Calculated properties

tetragonal CSe2 in P4_2/mnm, tetragonal, 4.5 GPa; LDA (remark: without LO-TO splitting); ω_max(Γ) 1298 1/cm